{"compound": "CoPd3Ag5Sn3", "space_group": "P3m1", "method": "PBEsol", "density [g/cm³]": 10.52, "mean distance to the nearest neighbour [Å]": 2.703, "lattice constant a [Å]": 4.554, "lattice constant c [Å]": 11.20, "mean distance from Co to its 8 nearest neighbours [Å]": 2.749, "mean distance from Pd to its 8 nearest neighbours [Å]": 2.772}
{"compound": "ordered GaSe0.75S0.25", "space_group": "P3m1", "method": "r2SCAN+D3(BJ)", "lattice constant a [Å]": 3.711, "lattice constant c [Å]": 31.83}
{"compound": "HfNb3Ti2C6(100) surface", "space_group": "C2/m", "system": "film 6.6 angstroms in thickness", "method": "PET-OMat-S (machine-learned potential)", "surface energy [J/m2]": 1.57}
{"compound": "MgRuSn4", "space_group": "I4/mcm", "method": "PBE", "remark": "doubtful", "density of states within about 0.4 eV of the Fermi level [states/eV per atom]": 0.235}
{"compound": "LaTiGe2", "space_group": "Cmcm", "system": "neutral Ti vacancy, 32-site supercell, all Δμ = 0 relative to the elemental phases", "method": "PET-MAD-S 1.6 (machine-learned potential)", "formation energy [eV]": 1.64}
{"compound": "ordered EuS0.5Te0.5(110) surface", "space_group": "P4/mmm", "system": "film 6.2 angstroms in thickness", "method": "LDA", "magnetic moment [μB/atom]": 3.50}
{"compound": "GeS2(0001) surface", "space_group": "P3221", "system": "film 9.2 angstroms in thickness", "method": "r²SCAN", "electron affinity [eV]": 5.25}
{"compound": "NbS2", "system": "nanosheet", "method": "GFN1-xTB (tight binding)", "density of states within about 0.4 eV of the Fermi level [states/eV per atom]": 0.909}
{"compound": "CaY2Te2Se2", "space_group": "P2/m", "method": "PBEsol", "formation energy [eV/atom]": -1.69}
{"compound": "ZnAl2O4 spinel", "space_group": "Fd-3m", "system": "neutral O vacancy, 28-atom cell", "method": "r²SCAN", "mean outward shift of the defect site's first shell of neighbours [Å]": -0.090, "largest shift of a host atom [Å]": 0.454}
{"compound": "Ca4Sb2Se(11-20) surface", "space_group": "P-6m2", "system": "film 12.4 angstroms in thickness", "method": "PBEsol", "electron affinity [eV]": 2.77}
{"compound": "BeHg2Zn2Te5", "space_group": "R3m", "method": "PBE", "remark": "without LO-TO splitting", "highest zone-center phonon [cm-1]": 457}
{"compound": "ordered Pt2Ge0.25Si0.75", "space_group": "C2/m", "method": "PBEsol", "density of states within about 0.4 eV of the Fermi level [states/eV per atom]": 0.268}
{"compound": "Zr2TaC2N", "space_group": "I4/mmm", "system": "Ti dopant on a Zr site, substitution level 1/10", "method": "AM05", "remark": "doubtful: it includes the strain energy of another functional's geometry", "substitution energy [eV]": 0.14}
{"compound": "Ru(0001) surface", "system": "film 4.2 angstroms in thickness", "method": "PBE", "work function [eV]": 5.01, "experimental value": "work function = 5.4 eV (hcp, single crystal, (0001) face)"}
{"compound": "Co", "space_group": "Fm-3m", "method": "LDA", "magnetic moment [μB/atom]": 1.56, "experimental value": "saturation moment per atom = 1.7 μB (fcc, bulk phase value)"}